Ba3BiNa3Sb2 (space group P-62m), under +3.6% shear between [11-20] and [0001] by PET-OMAD-S (machine-learned potential) → elastic strain energy 3.044 meV atom⁻¹, τ_shear 0.785 GPa
rhombohedral AlBiO3, uniaxial strain ∥ [11-20]: -1.2% by r2SCAN meta-GGA → elastic strain energy 1.206 meV atom⁻¹, uniaxial normal stress (compression negative) -2.762 GPa
1T-HfSe2 (space group P-3m1), +1.12% shear strain between [11-20] and [1-100] by r²SCAN+D3(BJ) → elastic strain energy 0.504 meV atom⁻¹, τ_shear 0.577 GPa
GeIrMnMo (space group F-43m), uniaxial strain ∥ [001]: +1% by SevenNet-l3i5 (machine-learned potential) → elastic strain energy 0.082 meV atom⁻¹, uniaxial normal stress (compression negative) 0.164 GPa
Hg5Se5TeZn (space group P3), under biaxial strain of +3% in the (0001) plane by PET-MAD-S 1.6 (machine-learned potential) → elastic strain energy 13.09 meV atom⁻¹, average in-plane normal stress (+ tensile, − compressive) 2.315 GPa
CoFeSi (space group P3m1), under biaxial strain of +1% in the (11-20) plane by DFT (PBEsol) (remark: doubtful) → elastic strain energy 2.515 meV atom⁻¹
NiOZr3 (space group Cmcm), under biaxial strain of +0.75% in the (010) plane by DFT (PBEsol) → elastic strain energy 1.561 meV atom⁻¹, average in-plane normal stress (+ tensile, − compressive) 2.209 GPa
As2BaGe2 (space group P42mc), under +3% shear between [001] and [100] by SOGGA11 → elastic strain energy 2.190 meV atom⁻¹, τ_shear 0.888 GPa